Calculated properties

PBE gives GaAl₅As₄Sb₂ (space group P1) (biaxial ε_∥ = -1%, (100) plane) an electron effective mass of 0.09 m0.
GFN1-xTB (tight binding) predicts that MoWS₂Se₂ (space group Cm) (biaxial ε_∥ = -1.5%, (100) plane) (remark: doubtful: it relaxed to a cell whose proportions differ from the given one's by over 8%) has an electron effective mass of 1.04 m0.
LDA gives MnPS₃ (space group C2/m) (+1.5% axial strain in the [010] direction) (remark: doubtful) an electron effective mass of 2.02 m0.
PBE gives GaSc₂N₃ (space group I4/mmm) an electron effective mass of 0.25 m0.
PBEsol gives Al₃YB₂N₆ (space group P3m1) an electron effective mass of 1.48 m0.
r²SCAN gives a two-dimensional structure of Mo₂SSe₃ (strained -0.75% along both in-plane axes) an electron effective mass of 0.53 m0.
PBEsol gives ZrOS (space group F4̄3m) an electron effective mass of 0.45 m0.
r²SCAN gives TiMgO₃ (space group C2/m) (biaxial ε_∥ = +1%, (001) plane) an electron effective mass of 5.07 m0.